Computed values

With GGA-PBEsol, we obtain for a neutral Au_Ba center in Ba2Au5As3 (No. 115) (30-atom cell, from the pure elements) a formation energy of 3.5 eV.
With GGA-PBEsol, we obtain for a neutral In vacancy in LaPd3In2 (P63/mmc) (36-atom cell, from the pure elements) a formation energy of 2.1 eV.
Calculations on a neutral Cd_Mg center in Mg3CdSe4 (No. 215) (32-atom cell, from the pure elements) with r²SCAN yield a formation energy of 1.4 eV.
Calculations on a neutral Sb-on-In antisite in Au2AgInSb (P3m1) (30-atom cell, from the pure elements) with r2SCAN+SOC (remark: doubtful: it includes the strain energy of another functional's geometry) yield a formation energy of 0.6 eV.